Simulation summary

InBNAs (P3m1), fixed GaBNAs cell; LAK; density of states within about 0.4 eV of the Fermi level 0.232 states/eV per atom
AlPt (P4/mmm); GGA-PBE; density of states within about 0.4 eV of the Fermi level 0.333 states/eV per atom
Pd2CoRuSi8 (P2/m); revPBE; density of states within about 0.4 eV of the Fermi level 0.264 states/eV per atom
Mo3TiS5Se3 (P3m1); PBE+D3(BJ); density of states within about 0.4 eV of the Fermi level 0.200 states/eV per atom